formula  space group  case  functional  remark  result
low quartz (silicon(IV) oxide)  -  Ga-Na pair (Ga_{Si}–Na_{i}), charge +1, spin 1/2, about C1 symmetry, nucleus: Ga with 4 O at 1.75 to 1.97 Å, part of the defect, 1.97 Å from the atom with the most spin  hybrid DFT (HSE06)  HSE06, which gave the structure, may spread the hole too far  quadrupole coupling eQVzz/h of ⁶⁹Ga 57.0 MHz; field-gradient asymmetry η 0.65; net spin on the atom (in its Voronoi cell) -0.009 electrons; net s spin on the atom (in its PAW sphere) -0.004 electrons; net p spin on the atom (in its PAW sphere) -0.009 electrons
β-Ga2O3  C2/m  Fe on Ga's site next to S on O's site, charge +2, spin 5/2, on the O site with 3 Ga at a mean 1.91 Å and the Ga site with 6 O at a mean 2.00 Å, about C1 symmetry, nucleus: Ga with 4 O at 1.84 to 1.86 Å, 3.37 Å from the atom with the most spin  r2SCAN on HSE06 geometries  the sign means little, as η is near 1  quadrupole coupling eQVzz/h of ⁶⁹Ga -13.7 MHz
wurtzite GaN  P63mc  In on Ga's site next to Zn on Ga's site, charge 0, spin 1/2, about Cs symmetry, nucleus: Ga with 4 N at 1.93 to 1.96 Å, 5.04 Å from the atom with the most spin, mean of 2 alike  r2SCAN on HSE06 geometries  -  quadrupole coupling eQVzz/h of ⁶⁹Ga -5.79 MHz; net spin on the atom (in its Voronoi cell) 0.001 electrons
bixbyite diindium trioxide  -  Al-Ga pair (Al_{In}–Ga_{In}), charge +1, spin 1/2, on the In site with 6 O at a mean 2.18 Å and the In site with 6 O at a mean 2.19 Å, about C1 symmetry, nucleus: Ga with 5 O at 1.91 to 2.06 Å, part of the defect, 2.71 Å from the atom with the most spin  r2SCAN on HSE06 geometries  the sign means little, as η is near 1  quadrupole coupling eQVzz/h of ⁶⁹Ga -15.1 MHz
aluminium nitride (AlN)  -  Ga-S pair (Ga_{Al}–S_{N}), charge 0, spin 1/2, about Cs symmetry, nucleus: Ga with 3 N at 1.96 to 1.97 Å, 1 S at 2.36 Å and 1 Al at 2.63 Å, part of the defect and with the most spin  hybrid DFT (HSE06)  -  quadrupole coupling eQVzz/h of ⁶⁹Ga 9.96 MHz; field-gradient asymmetry η 0.75; net spin on the atom (in its Voronoi cell) 0.296 electrons; net s spin on the atom (in its PAW sphere) 0.070 electrons; net p spin on the atom (in its PAW sphere) 0.103 electrons; net d spin on the atom (in its PAW sphere) 0.028 electrons
indium gallium zinc oxide (InGaZnO4)  #10  Ga-site vanadium, Ga and Zn ordered in rows, charge 0, spin 1, about Cs symmetry, nucleus: Ga with 5 O at 1.87 to 2.15 Å, 3.09 Å from the atom with the most spin  r2SCAN on HSE06 geometries  -  quadrupole coupling eQVzz/h of ⁶⁹Ga 7.71 MHz; net spin on the atom (in its Voronoi cell) 0.009 electrons
alpha-Al2O3  R-3c  Ga on Al's site next to Y on Al's site, charge -1, spin 1/2, about C1 symmetry, nucleus: Ga with 4 O at 1.88 to 2.23 Å, part of the defect and with the most spin  hybrid DFT (HSE06)  this charge is never the stable one; the sign means little, as η is near 1  quadrupole coupling eQVzz/h of ⁶⁹Ga 29.0 MHz; field-gradient asymmetry η 0.95